{"formula": "AlGa3N3P", "sg": "P3m1", "xc": "r²SCAN", "atomic volume [Å^3/atom]": 13.2}